Computed values

We ran HSE06 hybrid DFT on the Al_Si-Cu_i complex in alpha-quartz SiO2 (most stable geometry for each charge state) (remark: not checked against measurements) and found that its (+/0) thermodynamic transition level above the valence band edge is 2.64 eV, its pressure coefficient of the (+1/0) charge transition level with respect to the valence band edge is 50 meV/GPa and its d[EC − ε(+1/0)]/dP is 55 meV/GPa.
We ran r2SCAN with HSE06 band edges on Mo on Al's site in InAlP2 (P-4m2) (remark: less sure for a partly filled d or f shell) and found that its (+/0) thermodynamic transition level above the valence band edge is 1.24 eV, its (+/0) thermodynamic transition level below the conduction band edge is 1.02 eV, its (0/-) thermodynamic transition level above the valence band edge is 1.72 eV and its (0/-) thermodynamic transition level below the conduction band edge is 0.55 eV.
When Sr_Hf in 1T-HfS2 is calculated with r2SCAN+rVV10 with HSE06 band edges (remark: a charge may not be stable), the (2+/0) thermodynamic transition level above the valence band edge is 0.52 eV, the (2+/0) thermodynamic transition level below the conduction band edge is 1.33 eV, the (0/2-) thermodynamic transition level above the valence band edge is 0.77 eV and the (0/2-) thermodynamic transition level below the conduction band edge is 1.09 eV.
When the Au_Si-C_i complex in Si (total spin moment of 0 μB in the -1 charge state and 1 μB in the -2 charge state) is calculated with HISS (remark: the same atoms are lower as another defect; the spin is unsure; may be a broken-symmetry spin state; this method missed its lab check), the (-/2-) thermodynamic transition level above the valence band edge is 1.25 eV and the (-/2-) thermodynamic transition level below the conduction band edge is 0.17 eV.
We ran HSE06 hybrid DFT on the Ca_Ga-Ga_i complex in GaN (most stable geometry for each charge state) (remark: not checked against measurements) and found that its (2+/0) thermodynamic transition level above the valence band edge is 3.07 eV, its pressure coefficient of the (+2/0) charge transition level with respect to the valence band edge is 27 meV/GPa and its d[EC − ε(+2/0)]/dP is 12 meV/GPa.
We ran r2SCAN+rVV10+SOC on a pair of Cl-on-Se defects facing each other across a suspended 2H-WSe2 monolayer (remark: such values missed their lab check) and found that its (0/-) thermodynamic transition level above the valence band edge is 1.37 eV, its (0/-) thermodynamic transition level below the conduction band edge is 0.04 eV and its ε(0/-1) − E_vac is -3.72 eV.
When La on Hf's site next to a vacancy of O in HfSiO4 (I41/amd) (in its lowest form at each charge) is calculated with r2SCAN meta-GGA (remark: not checked against measurements), the (-/2-) thermodynamic transition level above the valence band edge is 5.67 eV, the pressure coefficient of the (-1/-2) charge transition level with respect to the valence band edge is 12 meV/GPa and the d[EC − ε(-1/-2)]/dP is 13 meV/GPa.
We ran HSE06 hybrid DFT on Hf_Al in cubic InAl3As4 (P-43m) (alloy with ordered site occupancies) (remark: spin-orbit coupling matters here, and is left out; less sure for a partly filled d or f shell; this method missed its lab check) and found that its (+/0) thermodynamic transition level above the valence band edge is 1.64 eV and its (+/0) thermodynamic transition level below the conduction band edge is 0.51 eV.
We ran r2SCAN meta-GGA on Na on Al's site in wurtzite AlN (P63mc) (net spin 2 μB at charge 0 and 1 μB at charge -1, in a metastable form at charge -1) (remark: this method missed its lab check) and found that its (0/-) thermodynamic transition level above the valence band edge is 0.95 eV and its (0/-) thermodynamic transition level below the conduction band edge is 3.96 eV.
When Pd_Al in cubic Ga7AlAs8 (F-43m) (alloy with ordered site occupancies) is calculated with r2SCAN with HSE06 band edges (remark: spin-orbit coupling matters here, and is left out; less sure for a partly filled d or f shell), the (0/-) thermodynamic transition level above the valence band edge is 0.70 eV and the (0/-) thermodynamic transition level below the conduction band edge is 0.79 eV.
When Pd_i in cubic MgZn7Se8 (F-43m) (alloy with ordered site occupancies) is calculated with G0W0@r2SCAN + r2SCAN relaxation energies (remark: a lower state may be missing; less sure for a partly filled d or f shell; the host's gap may be too narrow; not converged with the cell's size; not checked against measurements), the (+/0) thermodynamic transition level above the valence band edge is 0.87 eV.
We ran DD-r2SCAN on the Hf_Al-Y_Al complex in α-Al2O3 (most stable geometry for each charge state) (remark: its two charges lie on unlike sites or axes; not checked against measurements) and found that its (0/-) thermodynamic transition level above the valence band edge is 8.85 eV, its pressure coefficient of the (0/-1) charge transition level with respect to the valence band edge is 21 meV/GPa and its d[EC − ε(0/-1)]/dP is 29 meV/GPa.
We ran DD-r2SCAN on Mg on C's site next to a vacancy of C in C (Fd-3m) (net spin 0 μB at charge 0 and 1 μB at charge -1, in a metastable form at charge -1) (remark: may be a broken-symmetry spin state) and found that its (0/-) thermodynamic transition level above the valence band edge is 2.52 eV and its (0/-) thermodynamic transition level below the conduction band edge is 3.06 eV.
We ran HSE06 hybrid DFT on Cu_Cd in cubic Mg3CdTe4 (P-43m) (alloy with ordered site occupancies) (remark: spin-orbit coupling matters here, and is left out; less sure for a partly filled d or f shell; a charge may not be stable; the host's gap may be too narrow; this method missed its lab check) and found that its (+/0) thermodynamic transition level above the valence band edge is 0.01 eV and its (+/0) thermodynamic transition level below the conduction band edge is 2.74 eV.
When Mg on Ga's site next to a vacancy of P in zinc-blende GaP (F-43m) (in its lowest form at each charge) is calculated with DD-r2SCAN (remark: not checked against measurements), the (-/2-) thermodynamic transition level above the valence band edge is 1.66 eV, the pressure coefficient of the (-1/-2) charge transition level with respect to the valence band edge is -16 meV/GPa and the d[EC − ε(-1/-2)]/dP is -1 meV/GPa.
When Si_N in InN is calculated with HSE06 hybrid DFT (remark: an unsure finite-size correction; this method missed its lab check), the (4+/3+) thermodynamic transition level above the valence band edge is 0.63 eV and the (4+/3+) thermodynamic transition level below the conduction band edge is 0.05 eV.
When interstitial Al in HfZrO4 (P-1) (an ordered alloy) is calculated with HSE06 hybrid DFT (remark: a lower state may be missing; a charge may not be stable; the host's gap may be too narrow; this method missed its lab check), the (+/0) thermodynamic transition level above the valence band edge is 5.09 eV, the (+/0) thermodynamic transition level below the conduction band edge is 0.36 eV, the (0/-) thermodynamic transition level above the valence band edge is 5.19 eV and the (0/-) thermodynamic transition level below the conduction band edge is 0.26 eV.
When Co_i in fluorite CaF2 is calculated with HSE06 hybrid DFT (remark: a lower state may be missing; less sure for a partly filled d or f shell; the carriers may be the host's own; a charge may not be stable; the host's gap may be too narrow; this method missed its lab check), the (3+/2+) thermodynamic transition level above the valence band edge is 0.54 eV and the (3+/2+) thermodynamic transition level below the conduction band edge is 8.90 eV.
When the Sr_Zr-v_O complex in monoclinic ZrO2 (P21/c) (most stable geometry for each charge state) is calculated with HSE06 hybrid DFT (remark: not checked against measurements), the (-/2-) thermodynamic transition level above the valence band edge is 4.86 eV, the pressure coefficient of the (-1/-2) charge transition level with respect to the valence band edge is 9 meV/GPa and the d[EC − ε(-1/-2)]/dP is -13 meV/GPa.
We ran G0W0@r2SCAN + r2SCAN relaxation energies on Ta_i in zircon (ZrSiO4) (remark: a lower state may be missing; spin-orbit coupling matters here, and is left out; less sure for a partly filled d or f shell; an unsure finite-size correction; the host's gap may be too narrow; not converged with the cell's size; not checked against measurements) and found that its (5+/4+) thermodynamic transition level above the valence band edge is 2.73 eV, its (4+/3+) thermodynamic transition level above the valence band edge is 3.12 eV and its (3+/2+) thermodynamic transition level above the valence band edge is 3.93 eV.
When Ni interstitial in a-Hf2Si2O5N2 (averaged over cells with only the lowest-energy site of each counted) is calculated with r2SCAN meta-GGA (remark: not checked against measurements; a learned potential made the glass), the (2+/+) thermodynamic transition level above the valence band edge is 1.57 eV, the (+/0) thermodynamic transition level above the valence band edge is 1.72 eV and the (0/-) thermodynamic transition level above the valence band edge is 2.95 eV.
When the As_Ge-P_Ge complex in Ge (total spin moment of 0 μB in the +2 charge state and 1 μB in the +1 charge state) is calculated with DD-r2SCAN (remark: the pair isn't bound at some charges), the (2+/+) thermodynamic transition level above the valence band edge is 0.12 eV and the (2+/+) thermodynamic transition level below the conduction band edge is 0.58 eV.
We ran HISS on Nb on Hf's site next to Si on Hf's site in monoclinic HfO2 (P21/c) (net spin 1 μB at charge 0 and 2 μB at charge -1, in a metastable form at charge 0) (remark: this method missed its lab check) and found that its (0/-) thermodynamic transition level above the valence band edge is 4.85 eV and its (0/-) thermodynamic transition level below the conduction band edge is 1.72 eV.
When Fe_B in zinc-blende BN (total spin moment of 5 μB in the 0 charge state and 4 μB in the -1 charge state) is calculated with HSE06 hybrid DFT, the (0/-) thermodynamic transition level above the valence band edge is 3.22 eV and the (0/-) thermodynamic transition level below the conduction band edge is 2.57 eV.